{"compound": "Ca3ZnO", "space_group": "Pm-3m", "method": "the RPA on the bulk modulus (on r2SCAN's orbitals)", "B_RPA [GPa]": 50.6}
{"compound": "Zr2IrAl3 intermetallic", "space_group": "P6_3/mmc, no. 194", "system": "(10-10) surface", "method": "r2SCAN", "electron work function [eV]": 3.7}
{"compound": "calcium vanadium oxide (CaV5O7)", "space_group": "Cmcm, no. 63", "method": "HSE06", "maximum magnetic moment on an individual atom [μ_B]": 2.13, "volume magnetization μ_0M [T]": 0.09, "energy change from FM to the most stable non-FM ordering [meV per magnetic atom]": -204}
{"compound": "MnPd6Zn5", "space_group": "Cmmm", "method": "r2SCAN", "enthalpy of formation [eV atom⁻¹]": -0.6}
{"compound": "Ca8As5Br", "space_group": "I-4", "system": "(100) surface", "method": "r2SCAN", "remark": "perhaps lowered by a distortion", "surface formation energy [J/m²]": 0.9}
{"compound": "bismuth titanium oxide (Bi2TiO5)", "space_group": "Cmc2_1, no. 36", "method": "HSE06", "computed smallest valence-to-conduction band separation at the same k-point [eV]": 3.92}
{"compound": "magnesium zinc sulfide (Mg2ZnS3)", "space_group": "Cc, no. 9", "method": "r2SCAN+rVV10", "compression modulus [GPa]": 67}
{"compound": "NaBeP", "space_group": "P63/mmc", "system": "(0001) surface", "method": "r2SCAN", "VBM depth below vacuum [eV]": 1.7}